Simulation summary

Calculations on NaRhS2 (R-3m) with PBEsol yield a m_e* of 0.27 m_e. With LDA, we obtain for MgPb2ZnSe4 (P-42m) a m_e* of 0.28 m_e. Calculations on Ca2MgCdO4 (Cmmm) with PBEsol yield a m_e* of 0.26 m_e. With PBEsol, we obtain for MgSbS2Cl (C2/m) a m_e* of 0.38 m_e.